## HfZrO4 [Pc], Si on Hf's site next to Ta on Hf's site, polar orthorhombic phase, Hf and Zr in alternate (001) planes, charge 0, spin 1/2, about C1 symmetry, nucleus: Ta with 7 O at 1.95 to 2.39 Å, part of the defect and with the most spin
DD-PBE0 on HSE06 geometries results
remark: transition-metal guests' couplings missed their lab check; this charge is never the stable one; the orbital term is left out, and may be large; the isotropic part lacks core polarization
¹⁸¹Ta anisotropic hyperfine parameter b (A∥ = a + 2b): -73.6 MHz